DFT results

We ran rev-vdW-DF2//r2SCAN+rVV10 on the reaction AsH3 → AsH2* + H* (with the H going to the surface's O, opening one of the surface's Si-O bonds) on a-SiO₂ with a surface OH coverage of 4.1 per nm² (cell footprint 1.45 nm²) (remark: not checked against measurements; one patch of a glass that a learned potential made; the slab has a lower form) and found that its energy of the adsorbed products relative to the separated reactants is 0.67 eV.

When an isolated pair of neutral B and Hg atoms (lowest electronic state found, relative to the separate atoms) is calculated with scalar-relativistic PBE0 (remark: not checked against measurements), the interaction energy at a separation of 1.8 Å is 0.738 eV, the interaction energy at a separation of 2 Å is -0.109 eV and the interaction energy at a separation of 2.2 Å is -0.369 eV.

We ran ωB97M-V//ωB97X-D3(BJ) on ion-pair production in the gas phase (e + Ru(CO)₃(N₂) → CO⁺ + Ru(CO)₂(N₂)⁻ + e) (remark: not checked against measurements; unsure, as CCSD(T) disagrees) and found that its reaction threshold energy from thermochemistry at 0 K is 14.50 eV.

When MoSi2 (I4/mmm) is calculated with PBEsol on r2SCAN geometries, the E_f is -0.60 eV/atom. In the lab, MoSi2 (I4/mmm) shows a formation enthalpy of -0.455 eV/atom (298 K).

When the gas-phase reaction SiH3I → SiH3 + I is calculated with r2SCAN-D4//PBE0-D3(BJ) (remark: not checked against measurements), the reaction enthalpy Δ_rH at T = 298 K is 293.3 kJ mol⁻¹.

We ran ωB97M-V/SMD//B3LYP-D4 on the aqueous cleavage of the Si-O bond of SiH2(SiH3)-OH (a cluster model of silicon) by HF2⁻ (3 further explicit waters, etchant at 1 mol/L, associative path) (remark: this method missed its lab check; the change with temperature is unreliable) and found that its overall free-energy barrier ΔG‡ (80 °C, largest climb from the reactants or any earlier minimum) is 64.9 kJ mol⁻¹ and its log10 of the per-bond transition state theory rate in s⁻¹ at 80 °C in 1 M etchant is 3.3.

We ran HSE06-D3(BJ)//r2SCAN+rVV10 on the reaction AlH2* + F* + H2(g) → AlH3* + HF(g) at a top Al atom (originally bonded to 4 F and 2 O) on amorphous AlOF (in a rebuilt form of the surface, 1.39 nm² cell) (remark: not checked against measurements; a state may be metastable; one site of one small amorphous model) and found that its reaction energy ΔE for taking up the ligand is 3.18 eV.

When the first transition state in the aqueous cleavage of the Si-H bond of Si(SiH3)F2-H (a cluster model of silicon) by water (3 further explicit waters, in pure water, associative path; at this point: Si-O forms and 2 H transfers) is calculated with ωB97M-V/SMD//B3LYP-D4, the Wiberg index of the scissile Si–H bond to the leaving group is 0.85, the IAO atomic charge at the Si centre is 1.33 e, the IAO-derived partial atomic charge on the H being displaced is -0.23 e and the bond order (Wiberg) of the nascent Si–O bond is 0.50.